* antimony replacing one titanium atom 1.3 Å below the silicon-terminated (021) face of C49-TiSi2, lattice parameters a < c < b, relaxed Sb sits off-site: rev-vdW-DF2 (remark: the real surface would probably be partly covered by its own adatoms) signed vertical distance of Sb above the clean slab's top atoms 0.88 Å, Δr(Sb) relative to the lattice site 2.18 Å, r(Sb–nearest Si) 2.65 Å, AIM atomic charge q_Sb 0.12 e, maximal displacement magnitude among host atoms 0.26 Å